Computed values

aqueous cleavage of the Ga-O bond of Ga(OH)2(H2O)-OSn(OH)3 (a cluster model of an oxide of In, Ga, Zn or Sn, such as IGZO or ITO) by water, hydrolysis in pure H₂O, 3 explicit waters in addition to the reactants / PBE0-D3(BJ)/SMD//B3LYP-D4 (remark: this method missed its lab check; the change with temperature is unreliable; the metal has fewer neighbors than in many solids, so may react far more easily than its film; the metal may hold too few waters; ωB97M-V's barriers on metals are below measured ones; forms with a further bridge, which can be much lower, were left out) / log10 k (Eyring, per bond, k in s⁻¹, 80 °C, pure water) 9.0 / log10 k (Eyring, per bond, k in s⁻¹, 160 °C, pure water) 9.7
Ti2AlN (P63/mmc), r2SCAN structure / HSE06 + Boltzmann transport with a constant mean free path (remark: the same calculation in r2SCAN missed its lab check) / single-band carrier concentration at 295 K from the absolute value of the mean RH 5.49 ×10²² cm⁻³ / Hall mobility μH at 295 K per nanometer of mean free path 0.802 cm²/Vs
gaseous SnH2⁻, doublet, anion of: tin dihydride / ωB97X-D3(BJ) / Sn partial atomic charge (Hirshfeld) -0.59 e / Hirshfeld net atomic charge on each hydrogen -0.20 e / Hirshfeld spin density on Sn 0.95 / Hirshfeld spin on each H 0.03
wurtzite GaN, Zn_Ga defect, lowest-energy structure taken separately for each charge / DD-r2SCAN (remark: not checked against measurements) / (0/-1) thermodynamic transition level above the valence band edge 0.61 eV / pressure coefficient of the (0/-1) transition level relative to the valence band maximum -2 meV/GPa / d[EC − ε(0/-1)]/dP 40 meV/GPa; vs lab value: GaN (P63mc): defect level above the valence band = 370 meV (for Zn, acceptor)